Computed values

crystal & symmetry & system & functional & work function [eV] \\
\hline
IrSn2 & Fm-3m & (311) surface, 7.7 Å film & HSEsol & 4.69 \\